{"formula": "Mn4Be3S6Se", "sg": "R3m", "xc": "PET-OMat-S (machine-learned potential)", "atomic volume [Å3/atom]": 19.1}
{"formula": "TiSi", "sg": "Cmmm", "case": "+1.5% uniaxial strain along [001]", "xc": "MACE-MPA-0 (machine-learned potential)", "atomic volume [Å3/atom]": 14.4}